Simulation summary

HSE gives MgHg7S4Se4 (P3m1) a calculated lowest direct bandgap of 0.226 eV.
GLLB-SC predicts that Cd<sub>2</sub>STe (No. 122) has a calculated lowest direct bandgap of 1.534 eV.